## C-type yttrium oxide, Y-site Ag (Ag_Y), lattice site of multiplicity 8 and Wyckoff letter a, bonded to 6 O, bond lengths averaging 2.28 Å
HSE06 results
shortest Ag–O bond length, q = -2: 2.49 angstrom
Ag dopant offset from the lattice site at q = -2: 0.08 angstrom